First-principles data

1. interstitial H near the interface of monoclinic ZrO2(001) on amorphous SiO2, 0.9 Å into the amorphous SiO2 from interface 1, bonded to 1 O at charge +1, bonded to 1 Si at charge -1: HISS (remark: one site in one model; includes a wider rearrangement of the stack; its depth differs with its charge; the same calculation in HSE06 missed its lab check) height of the +1/-1 charge-state transition level above the valence band maximum of monoclinic ZrO2 5.01 eV